{"formula": "Y2InSi2", "sg": "Pbam", "xc": "r²SCAN", "average Y Bader charge [e]": 1.55, "average In Bader charge [e]": -0.58, "average Si Bader charge [e]": -1.26}
{"formula": "hexagonal Pd2RhSc3Sn3", "sg": "P-62m", "xc": "r²SCAN", "average Sc Bader charge [e]": 1.58, "average Rh Bader charge [e]": -1.23, "average Pd Bader charge [e]": -1.44, "average Sn Bader charge [e]": -0.22}
{"formula": "Hf4CoPt", "sg": "I422", "xc": "r²SCAN", "average Hf Bader charge [e]": 0.99, "average Co Bader charge [e]": -1.49, "average Pt Bader charge [e]": -2.47}
{"formula": "orthorhombic NiSn4Y", "sg": "Cmmm", "xc": "r²SCAN", "average Y Bader charge [e]": 1.56, "average Ni Bader charge [e]": -0.42, "average Sn Bader charge [e]": -0.28}
{"formula": "triclinic C8H10CuN4O6", "sg": "P-1", "xc": "r²SCAN+rVV10", "average Cu Bader charge [e]": 1.21, "average C Bader charge [e]": 0.92, "average O Bader charge [e]": -1.24, "average N Bader charge [e]": -1.31, "average H Bader charge [e]": 0.41}
{"formula": "C28H28Br2N2O12", "sg": "P-1", "xc": "r²SCAN+rVV10", "average C Bader charge [e]": 0.31, "average H Bader charge [e]": 0.34, "average O Bader charge [e]": -1.26, "average N Bader charge [e]": -1.38, "average Br Bader charge [e]": -0.04}
{"formula": "SrCoAl6", "sg": "P4/mmm", "xc": "r²SCAN", "average Sr Bader charge [e]": 1.26, "average Co Bader charge [e]": -3.34, "average Al Bader charge [e]": 0.35}
{"formula": "tetragonal Cs4F5Tl", "sg": "I4", "xc": "r²SCAN", "average Cs Bader charge [e]": 0.89, "average Tl Bader charge [e]": 0.79, "average F Bader charge [e]": -0.87}